We ran ωB97X-D3(BJ) on the transition state for the gas-phase protolysis reaction SnHCl$_3$ + H$_2$ → SnH$_2$Cl$_2$ + HCl (S = 0 pathway) and found that its Sn-Cl distance (breaking bond) is 2.66 Å, its Sn-Cl Mayer bond order (breaking bond) is 0.54, its H-H distance (breaking bond) is 0.97 Å, its H-H Mayer bond order (breaking bond) is 0.42, its Sn-H distance (forming bond) is 1.92 Å and its Sn-H Mayer bond order (forming bond) is 0.45.

We ran ωB97X-D3(BJ) on the gas-phase ligand exchange Sn(C2H5)Cl3 + Zn(C2H5)2 → Sn(C2H5)2Cl2 + Zn(C2H5)Cl and found that its Sn-Cl distance (reacting bond in the first reactant) is 2.30 Å, its Sn-Cl Mayer bond order (reacting bond in the first reactant) is 1.00, its Hirshfeld charge on the Sn in the first reactant is 0.54 e, its Zn-C distance (reacting bond in the second reactant) is 1.96 Å, its Zn-C Mayer bond order (reacting bond in the second reactant) is 0.97 and its Hirshfeld charge on the Zn in the second reactant is 0.48 e.